First-principles data

Task: estimate the DFT (r2SCAN) result for ScFeRuP$_{2}$ (I$\bar{4}$m2).
Answer: Sc 3d partial density of states at the Fermi level per eV per Sc atom 0.50, Fe 3d partial density of states at the Fermi level per eV per Fe atom 0.82, Ru 4d partial density of states at the Fermi level per eV per Ru atom 0.38 and P 3p partial density of states at the Fermi level per eV per P atom 0.11

Q: What does DFT (r2SCAN) give for ZrCoRhZn (F$\bar{4}$3m)?
A: The Zr 4d partial density of states at the Fermi level per eV per Zr atom is 0.34, the Co 3d partial density of states at the Fermi level per eV per Co atom is 0.27, the Rh 4d partial density of states at the Fermi level per eV per Rh atom is 0.20 and the Zn 3d partial density of states at the Fermi level per eV per Zn atom is 0.008.

Q: What does DFT (r2SCAN) give for VAl (P21/m)?
A: The V 3d partial density of states at the Fermi level per eV per V atom is 0.064 and the Al 3p partial density of states at the Fermi level per eV per Al atom is 0.016.

Task: estimate the DFT (r2SCAN) result for Fe$_{2}$CoAlC (P4/mmm).
Answer: Fe 3d partial density of states at the Fermi level per eV per Fe atom 0.76, Co 3d partial density of states at the Fermi level per eV per Co atom 1.08, Al 3p partial density of states at the Fermi level per eV per Al atom 0.11 and C 2p partial density of states at the Fermi level per eV per C atom 0.086